Computed values

Hf1 Ni1 O6 W1 [P4_2nm, no. 102]
functional: r²SCAN+U
volume: 11.4 Å³ per atom

Ba1 Ni2 Sb2 [C2/m, no. 12]
functional: r²SCAN
volume: 23.2 Å³ per atom